First-principles data

PBE gives AgCe₂CoIn (Pmc2₁, #26) (+1% biaxial strain in the (100) plane) a volume per atom of 23.0 Å³ per atom.